- Sn-doped tetragonal Hf0.5Zr0.5O2 (P42/nmc) with 6.25% of the cation sites substituted, 0% biaxial strain relative to the polar phase's (111) plane, lowest-energy orientation for this phase, one Hf15Zr15Sn2O64 SQS cell: r²SCAN+rVV10 (remark: this method missed its lab check) ΔE vs. polar Pca21 film 50.8 meV per formula unit
- adsorbed Sb monomer at a type-B step (triangular microfacet) on Ru(0001): transition-state theory on r²SCAN+rVV10 with PBEsol's prefactor (remark: this method missed its lab check on barriers; the slab's magnetism may be an artefact) hop-over (roll-over) step-descent rate per path at 25 °C 9.2 s⁻¹, hop-over (roll-over) step-descent rate per path at 100 °C 1700 s⁻¹, hop-over (roll-over) step-descent rate per path at 250 °C 630000 s⁻¹, hop-over (roll-over) step-descent rate per path at 400 °C 1.7e+07 s⁻¹
- W (Im-3m), free-standing (110) slab, 1.12 nm thick,, 5 atomic layers thick, top surface covered by an ordered nitrogen overlayer at 7 atoms nm⁻², T = 300 K, current ∥ [1-1-1]: RPBE on rescaled r²SCAN geometries (remark: not checked against measurements) ballistic Landauer conductance per width 11.8 G₀/nm, ballistic conductance per unit cross-sectional area 0.809 ×10¹⁵ S/m², ballistic conductance per unit area normalised by its bulk value 0.939, electrical conductivity normalized to the bulk value for the same constant relaxation time 0.620, ballistic conductance relative to the clean film along the same crystal direction 0.702
- monoclinic O2Zr, Hf_Zr-N_O complex, charge +2, spin 1/2, on the O site with 3 Zr at a mean 2.09 Å, about C1 symmetry, nucleus: O with 3 Zr at 2.07 to 2.17 Å, 2.63 Å from the atom with the most spin: r²SCAN on HSE06 geometries (remark: in a test radical the isotropic part was over 25% off the all-electron value) isotropic part of the ¹⁷O hyperfine tensor -6.88 MHz, A_dip(¹⁷O) (A∥ = A_iso + 2A_dip) -5.33 MHz
- Mo (Im-3m), ordered alloy with tungsten at a site fraction x = 1/16 on the molybdenum sublattice, neutral Mo15W supercell, space group Pm-3m, uniaxial tension along [100], transverse stresses relaxed: r²SCAN bond length d of the most stretched Mo–Mo pair at a tensile strain of 0% 3.150 Å, bond length d of the most stretched Mo–Mo pair at a tensile strain of 1% 3.182 Å, bond length d of the most stretched Mo–Mo pair at a tensile strain of 2.5% 3.229 Å, bond length d of the most stretched Mo–Mo pair at a tensile strain of 5% 3.310 Å, bond length d of the most stretched Mo–Mo pair at a tensile strain of 7.5% 3.391 Å, bond length d of the most stretched Mo–Mo pair at a tensile strain of 10% 3.473 Å
- P21/c-phase Hf0.5Zr0.5O2 with 6.25% of the cation sites taken by Sc and 3.12% of the anion sites taken by Cl, zero stress, one Hf15Zr15Sc2O62Cl2 special quasirandom structure (SQS): HSE06 on r²SCAN+rVV10 geometries (remark: not checked against measurements) calculated band-gap energy (counting any defect levels) 5.42 eV
- MoSi2 (I4/mmm), oxygen hopping between interstitial positions, easiest diffusion direction, lying in (001): r²SCAN + harmonic transition-state theory (remark: not checked against measurements) log10 of the diffusion coefficient in m²/s at 100 °C -17.9, log10 of the diffusion coefficient in m²/s at 400 °C -12.5, log10 of the diffusion coefficient in m²/s at 800 °C -9.9, Arrhenius activation energy E_a of diffusion at 400 °C 0.90 eV, common logarithm of the diffusion frequency factor D₀ in m²/s at 400 °C -5.7
- fourth intermediate in the aqueous cleavage of the Si-N bond of Si(NH2)2(OH)-NHSiH3 (a cluster model of silicon nitride) by HF, 6 further explicit waters, etchant at 1 mol/L, associative path; at this point: adduct: ωB97M-V/SMD//B3LYP-D4 Si-N Wiberg bond order (bond to the leaving group) 0.62, intrinsic atomic orbital (IAO) charge on the Si center 1.80 e, IAO charge on the leaving N -1.17 e, WBI(Si–F, new bond) 0.48
- gaseous Pt(C2Me2)(CO)2, name: (2-butyne)dicarbonylplatinum: ωB97X-D3(BJ) zero-point energy 2.805 eV
- hexagonal La2O3 (P-3m1), Mn_La, charge 0, spin 2, about C1 symmetry, nucleus: La with 7 O at 2.36 to 2.75 Å, 4.03 Å from the atom with the most spin, mean of 2 alike: DD-PBE0 on HSE06 geometries (remark: hardly checked against measurements for such a metal; the isotropic part lacks core polarization) A_iso(¹³⁹La) 2.61 MHz, anisotropic HF constant b of ¹³⁹La (defined by A∥ = a + 2b) 0.44 MHz
- monoclinic HfO2 (P21/c), Sn_Hf-Va_O complex, defect charge -2, O site with CN = 3, host d(O–Hf) = 2.04–2.14 Å: r²SCAN (remark: the vacancy's electrons may be shared out unevenly) O Bader charge averaged over 2 atoms located 3.0 Å from the center of the defect -1.31 e, O Bader charge averaged over 2 atoms located 3.2 Å from the center of the defect -1.38 e, O Bader charge averaged over 2 atoms located 3.6 Å from the center of the defect -1.32 e, O Bader charge (one atom, 3.8 Å from the defect center) -1.36 e, Hf Bader charge (one atom, 3.8 Å from the defect center) 2.61 e, Hf Bader charge (one atom, 4.0 Å from the defect center) 2.64 e
- Bi atom inserted into amorphous WSi2, relaxed from the largest voids, site-averaged: PBEsol on r²SCAN geometries (remark: not checked against measurements; a learned potential made the glass) insertion energy relative to bulk Bi 2.29 eV
- the reaction Ir(cod)(Cp)* + O* → Ir(cyclo[CH2CH2CHCHCH2CHCHCH])(Cp)* + OH* on Ir(100), cod: 1,5-cyclooctadiene: optB88-vdW//rev-vdW-DF2 (remark: this method puts whole depositions too far uphill; an adsorbate's ring lies on the surface, and has nearly left its metal) reaction energy with each species adsorbed separately -3.18 eV
- beta-N4Si3 (P63/m), Tc_Si, charge +1, spin 1, about Cs symmetry, nucleus: N with 2 Si at 1.76 Å and 1 Tc at 1.92 Å, 1.92 Å from the atom with the most spin: r²SCAN on HSE06 geometries (remark: in a test radical the isotropic part was over 25% off the all-electron value) ¹⁴N Fermi contact hyperfine constant 1.87 MHz, dipolar hyperfine coupling T of ¹⁴N (A∥ = A_iso + 2T) 2.83 MHz
- NH2/H-terminated AlN(10-10) (one NH2 on each surface Al, one H on each surface N), band of the antisymmetric Si-C stretch of CH3 bonded to Si (mixed with the rock of CH3 bonded to Si; 2 modes per cell) at the reacting site after the step N-H* + SiMe3(NMe2) → N-SiMe3* + HNMe2, 0.9 nm² supercell: GGA-PBEsol (remark: not checked against measurements; the product may have lower forms; rough, from few k-points) IR intensity per cell summed over both in-plane directions 35 km/mol
- NTa (P-62m), V_N–C complex, C with 5 Ta neighbors, incl. vacancy formation, μ_C from diamond, μ_N from pure N: r²SCAN+rVV10 on rescaled r²SCAN geometries (remark: not checked against measurements) solution energy without ZPE correction 1.41 eV
- non-crystalline In–Ga–Zn oxide with [In]:[Ga]:[Zn] = 1:1:2, Zn atom (neighbours O at 1.95, 1.98, 2.04 and 2.10 Å; nearest metal Zn at 2.85 Å; 3.1 Å from the defect) at an O vacancy with one H 4.7 Å away (charge 0; as H on metal; the missing O was bonded to 1 In and 2 Zn; the metals nearest to the vacant site are In at 1.6 Å, Zn at 2.2 Å, Zn at 2.4 Å, Zn at 3.1 Å and Ga at 3.4 Å): LAK on r²SCAN geometries (remark: a learned potential made the glass; it may ionize in a larger cell; this form is never the stable one in HSE06) spin-up minus spin-down s-electron count in the atomic PAW sphere 0.001 electrons, p spin population ρ_p inside the atom's PAW sphere 0.000 electrons, d-projected spin population within the atomic PAW sphere 0.000 electrons
- regular O atom near the interface of SiO2 on Si0.75Ge0.25(001) strained to Si, 0.5 Å into the amorphous SiO2 from interface 1, total charge +1, reaction: H in a bond of the channel → H on the interface's O: r²SCAN + transition-state theory with a kT/h prefactor (remark: one path at one site in one model; not checked against measurements) log10(k_rev/s⁻¹) with zero-point energy correction at 125 °C -0.6, log10(k_rev/s⁻¹) with zero-point energy correction at 400 °C 5.1
- SiO2(0001) α-quartz slab, initially clean with siloxane termination, following replacement of oxygen by chlorine (1.4 O nm⁻², 2 Cl for each), surface unit cell of 1.44 nm²: r²SCAN+rVV10 (remark: a rebuilt layer, which a real surface needn't reach) ⟨q_Bader⟩, added Cl, CN_Si = 1 -0.77 e, average Cl–Si bond length of added Cl bonded to 1 Si 2.018 Å
- amorphous gallium-zinc oxide (1:2 Ga:Zn), Zn atom (neighbours O at 1.88, 1.95, 2.01 and 2.01 Å; nearest metal Zn at 2.89 Å; 2.44 Å from the defect) at interstitial H (charge +1; as a hydroxyl; nearest metals Zn at 2.4 Å, Zn at 2.4 Å, Zn at 2.4 Å, Ga at 2.6 Å and Zn at 2.8 Å): r²SCAN (remark: not checked against measurements; a learned potential made the glass; includes a lasting rearrangement of the glass; without the cell's charged background, about 0.2 eV higher per unit of positive charge; with the core hole its sign may differ) initial-state contribution to the Zn 1s binding energy shift from the average over Zn atoms in the defect-free film -0.40 eV, initial-state Zn 1s core-level shift (CLS) from the same atom's binding energy in the pristine structure -0.31 eV
- 3-atom Ti cluster on TiN(111) capped by 1 ML NH occupying the N sites of the following layer, lowest-energy isomer located, incl. any surface reaction: GGA-PBEsol (remark: the same calculation in r2SCAN+rVV10 missed its lab check; it reacts with the surface, and a lower structure may well be missing; an idealized termination) E_b = [n E_adatom/slab − E_cluster/slab − (n − 1) E_slab]/n 0.48 eV
- protonolysis reaction NiClI(g) + HI(g) → NiI2(g) + HCl(g): r²SCAN-D4//ωB97X-D3(BJ) (remark: the same calculation in ωB97M-V missed its lab check on transition metals' reaction enthalpies) reaction enthalpy ΔH_r (298 K) -23.8 kJ mol⁻¹
- amorphous InGaZnO4, O atom (bonded to 4 In; 3.90 Å from the defect) at an O vacancy holding one H (charge -1; as H on metal; the missing O was bonded to 3 In and 1 Zn; nearest metals In at 2.1 Å, In at 2.1 Å, In at 2.4 Å, Zn at 2.4 Å and Zn at 3.0 Å): HSE06 on r²SCAN geometries (remark: such values missed their lab check; a learned potential made the glass; it may ionize in a larger cell; metals trap two of the electrons, and in HSE06 such forms are almost never as stable as charge +1) ¹⁷O quadrupolar coupling constant C_Q 3.37 MHz
- gas-phase reaction of Ir(Me-amd)(CO) with CH3CH2I by oxidative addition to form Ir(Me-amd)(C2H5)I(CO), Me-amd: N,N'-dimethylacetamidinate: transition-state theory with Eckart tunneling on r²SCAN-D4//ωB97X-D3(BJ) (remark: the same calculation in ωB97M-V missed its lab check on rates; overstated, as the saddle lies below the reactants; may be far slower at low pressure; backside and radical paths weren't searched) log₁₀[k_∞(100 °C)/(cm³ molec⁻¹ s⁻¹)] -9.7, log₁₀[k_∞(200 °C)/(cm³ molec⁻¹ s⁻¹)] -9.6, log₁₀[k_∞(300 °C)/(cm³ molec⁻¹ s⁻¹)] -10.0, log₁₀[k_∞(400 °C)/(cm³ molec⁻¹ s⁻¹)] -10.7
- initially unpassivated GaAs(110) with fluorine adsorbed to an areal density of 1.5 atoms/nm², surface unit cell of 1.35 nm²: r²SCAN+rVV10 (remark: a rebuilt layer, which a real surface needn't reach; from a provisional projection) bond-averaged F-Ga ICOHP for added F atoms with Ga coordination number 2 -4.31 eV, mean ICOBI per F–Ga bond, added F with 2 Ga neighbours 0.41
- monoclinic Ga2O3, Co_Ga, Ga site surrounded by 6 O atoms averaging 2.00 Å away, m_tot(q = 0) = 0 μB, m_tot(q = -1) = 1 μB, q = -1 not in its ground-state configuration: HSE (remark: the spin is unsure; a lower electronic state was found; the host also self-traps holes; such energies were too low in their lab check) vertical PL energy, valence band hole captured by the defect at q = -1 1.96 eV
- diffusion of the pair of substitutional Ag and a vacancy on Ru sites along the Σ5 (310)[001] symmetric tilt grain boundary in CsCl-type RuAl: GGA-PBEsol (remark: not checked against measurements; a path might leave an antisite behind) migration barrier along [1-30] 4.37 eV, lowest-direction migration energy relative to bulk 0.63 eV, migration barrier in the easiest direction minus the bulk's, plus the segregation energy -0.81 eV
- a free-standing (-111) film of 6 cation layers cut from monoclinic (P21/c) Hf0.5Zr0.5O2, Hf and Zr in alternate planes, bare, doped with 1 Ce for Hf per 44 Å² cell, dopants in the second cation layer: r²SCAN+rVV10 (remark: not checked against measurements) E_sol(Ce) per Ce, fluorite CeO2 absorbed, monoclinic HfO2 expelled 0.880 eV per Ce, vacuum-level offset of the doped film minus that of the undoped film (dopant-side face relative to the opposite face) -0.04 eV
- θ-Al2O3 (C2/m), Ga on Al's site next to Mg on Al's site, charge 0, spin 1/2, on the Al site with 4 O at a mean 1.77 Å and the Al site with 6 O at a mean 1.93 Å, about C1 symmetry, nucleus: O with 2 Al at 1.72 to 1.73 Å and 1 Mg at 1.96 Å, 2.87 Å from the atom with the most spin: r²SCAN on HSE06 geometries (remark: HSE06, which gave the structure, may spread the hole too far; in a test radical the isotropic part was over 25% off the all-electron value) isotropic part of the ¹⁷O hyperfine tensor -8.45 MHz, A_dip(¹⁷O) (A∥ = A_iso + 2A_dip) -9.89 MHz
- NbAl3 (I4/mmm), D022 structure, in tension along [100], other stresses relaxed: r²SCAN (remark: past the first instability in r2SCAN) true stress at 15% tensile strain 24.8 GPa, true stress at 15.7% tensile strain 24.8 GPa, true stress at 16.2% tensile strain 24.6 GPa, true stress at 16.9% tensile strain 23.9 GPa, true stress at 17.5% tensile strain 21.3 GPa
- Ir atom inserted into amorphous ZnSnO3, total cell charge +3, mean over cells of the lowest-energy site: r²SCAN (remark: a learned potential made the glass) QTAIM charge of Ir 1.43 e, total spin magnetic moment 0.0 μB
- the gas-phase dissociative electron attachment e⁻ + YCp2H → YCpH + Cp⁻: B2GP-PLYP-D3(BJ)//ωB97X-D3(BJ) (remark: not checked against measurements) 0 K thermochemical threshold energy 2.94 eV